We ran ωB97X-D3(BJ) on gaseous MoO2(OEt)⁺ (singlet, cation of: ethoxodioxomolybdenum) and found that its Hirshfeld charge on the Mo atom is 1.33 e, its Hirshfeld charge on each lone O on the central Mo is -0.23 e and its Hirshfeld charge on the ethoxo ligand is 0.12 e.
When the etch step (*O)SiCl3 + HF(g) → *OH + SiCl3F(g) (HF breaking the last Si-O back bond; once the site has reacted with 1 HCl) on α-quartz SiO<sub>2</sub>(0001) with a silanol number of 9.7 OH/nm² (all geminal) (simulation cell of 1.44 nm²) is calculated with HSE06-D3(BJ)//r2SCAN+rVV10, the lowest unoccupied level of the slab (after the step, with any gaseous product gone, relative to vacuum) is -1.65 eV.
We ran DFT (r2SCAN) on the Σ19 (32-50)[0001] symmetric tilt grain boundary in hcp Zr (remark: this method missed its lab check; r2SCAN puts another bulk phase lower; a lower structure may exist; may depend on the cell's size) and found that its grain boundary energy is 0.505 J/m² and its excess volume per area is 0.04 Å.
When Li in an interstitial position in monoclinic HfO<sub>2</sub> (space group P2<sub>1</sub>/c, #14) (overall spin moment 0 μB when the defect charge is +1, 1 μB when it is 0) is calculated with DFT (r2SCAN) (remark: one charge is never the lowest (negative U); this method missed its lab check), the transition level above valence band (+1/0) is 4.57 eV and the transition level below conduction band (+1/0) is 0.02 eV.
We ran HSE06-D3(BJ)//r2SCAN+rVV10 on the reaction [C4H9S]* + Ru(tmm)(CO)3 → [C4H9S]Ru(tmm)(CO)2* + CO (Ru(tmm)(CO)3 = tricarbonyl(trimethylenemethane)ruthenium) at a full inhibitor layer of butanethiol (bound by BuSH + OH* → C4H9S* + H2O; 3.1 per nm²), less one molecule per cell, on OH-terminated amorphous Ta<sub>2</sub>O<sub>5</sub> (4.7 OH nm⁻²) (A = 1.27 nm² per cell) (remark: not checked against measurements; one patch of a glass that a learned potential made; the slab has a lower form) and found that its reaction energy (from the separated reactants to the adsorbed products) is 0.53 eV and its reaction energy (from the separated reactants to the separated products) is 0.69 eV.
When the reaction Si-O + H2O → Si-OH + H-O of one molecule with one Si-O bond in vitreous Si<sub>2</sub>N<sub>2</sub>O (one representative site, d(Si–O) = 1.64 Å, ∠Si–O–Si = 114°, attacked Si bound to 1 O + 3 N, leaving O to 2 Si) is calculated with rev-vdW-DF2 on r2SCAN+rVV10 geometries (remark: not checked against measurements; a learned potential made the glass; other bonds change too), the energy of the molecule beside the bond before it reacts (relative to the free gas and the empty glass) is -0.04 eV.
When a surface Al atom (bonded to F and 3 O, and to N of the adsorbate; 1.5 Å below the adsorbate-free surface's top heavy atom) beside intact adsorbed SiH3(NiPr2) on amorphous Al<sub>2</sub>O<sub>3</sub> with 7.2 F atoms/nm² (surface coverage 0.90 nm⁻²) is calculated with r2SCAN ΔSCF on r2SCAN+rVV10 geometries (remark: its lab check passed, but had no case like this; one small patch, and a learned potential made the glass; the surface is metastable, as it has a lower form; a bond of the surface opens), the core-level Al 2p3/2 binding-energy shift (relative to the substrate's own line) is 0.72 eV, the initial-state part of the Al 2p3/2 shift (relative to the substrate's own line) is 0.82 eV and the final-state (screening) part of the Al 2p3/2 shift (relative to the substrate's own line) is -0.10 eV.
When the reaction OctPO3H2 → C8H18O3P* + H* (by C-H scission; OctPO3H2 = octylphosphonic acid) on clean W(110) surface (supercell area 1.48 nm², p<sub>gas</sub> = 10 Pa) is calculated with transition-state theory on rev-vdW-DF2//r2SCAN+rVV10 (remark: this method missed its lab check on sticking probabilities; crowded by its periodic images; with estimated vibrations), the log10 of the rate constant of the reaction from the adsorbed state in s⁻¹ (250 °C) is 6.7.
When the gas-phase reaction SiEt4 + NH3 → SiEt3(NH2) + C2H6 is calculated with PBE0-D3(BJ), the magnitude of the transition state's imaginary frequency is 757 cm-1, the N-H distance in the transition state (breaking bond) is 1.109 Å, the Si-C distance in the transition state (breaking bond) is 2.441 Å, the C-H distance in the transition state (forming bond) is 1.659 Å and the Si-N distance in the transition state (forming bond) is 1.911 Å.
When the gas-phase dissociative electron attachment e⁻ + GaHF2 → GaHF⁻ + F is calculated with PBE0-D3(BJ)//ωB97X-D3(BJ) (remark: not checked against measurements), the thermochemical threshold energy at 0 K is 3.63 eV.
We ran PBEsol ΔSCF on HSE06 geometries on a C atom (bonded to 4 Si at 1.78 to 1.87 Å; 2.7 Å from the defect's centre; 1.6 Å into the 4H-SiC from the interface at the Si face (0001) of 4H-SiC) at interstitial H (charge -1; 0.6 Å into the amorphous SiO2 from the interface at the Si face (0001) of 4H-SiC) in a stack of SiO<sub>2</sub>/4H-SiC (polar faces) (remark: atoms' shifts narrowly missed their lab check; one small model of the interface) and found that its core-level C 1s binding-energy shift (relative to the same atom without the defect) is 0.07 eV, its initial-state part of the C 1s shift (relative to the same atom without the defect) is 0.11 eV and its final-state (screening) part of the C 1s shift (relative to the same atom without the defect) is -0.04 eV.
When an O atom (bonded to 2 In and 2 Zn; 3.90 Å from the defect) at interstitial H (charge +1; as a hydroxyl; nearest metals Zn at 2.5 Å, Zn at 2.5 Å, In at 2.8 Å, In at 2.8 Å and Ga at 2.9 Å) in a-InGaZnO<sub>4</sub> (low density, 5.24 g/cc) is calculated with DFT (r2SCAN) (remark: such values missed their lab check; a learned potential made the glass; includes a lasting rearrangement of the glass; the sign means little, as η is near 1), the quadrupole coupling C_Q of ¹⁷O is 2.00 MHz and the field-gradient asymmetry η is 0.93.
We ran DFT (r2SCAN) on an O atom (bonded to 1 In and 2 Ga at 1.81 to 2.19 Å) in amorphous indium gallium oxide with an atomic In:Ga ratio of 2:1 (non-defective cell, melt-quench realization 1) (remark: such values missed their lab check; a learned potential made the glass; the sign means little, as η is near 1) and found that its quadrupole coupling C_Q of ¹⁷O is -3.85 MHz and its field-gradient asymmetry η is 0.92.
When H<sub>i</sub> migration in CuAu-type InGaAs<sub>2</sub> (an ordered alloy, path: the lowest for long-range travel along one line, charge +1) is calculated with DFT (r2SCAN) (remark: not checked against measurements), the migration barrier is 0.65 eV.
When near-interfacial oxygen vacancy in the Si<sub>4</sub>O<sub>5</sub>N<sub>2</sub>/Si(001) system (1.9 Å into the amorphous Si4O5N2 from interface 1, total charge 0, reaction: Si-Si + H2 → Si-H + H-Si) is calculated with HISS + transition-state theory with a kT/h prefactor (remark: one path at one site in one model; not checked against measurements), the log10 of the zero-point-corrected forward rate per second (at 125 °C) is -12.0, the log10 of the zero-point-corrected forward rate per second (at 400 °C) is -1.6, the log10 of the zero-point-corrected reverse rate per second (at 125 °C) is -15.5 and the log10 of the zero-point-corrected reverse rate per second (at 400 °C) is -3.7.
We ran LAK on r2SCAN geometries on an O atom (bonded to 2 In and 1 Ga; 3.90 Å from the defect) at an O vacancy holding two H (charge +2; as one H on metal and a hydroxyl; the missing O was bonded to 1 In and 2 Ga; nearest metals In at 1.8 Å, Ga at 1.8 Å, Ga at 2.7 Å, Ga at 2.9 Å and Ga at 3.5 Å) in amorphous indium gallium oxide with an atomic In:Ga ratio of 3:1 (remark: such values missed their lab check; a learned potential made the glass) and found that its quadrupole coupling C_Q of ¹⁷O is 3.62 MHz.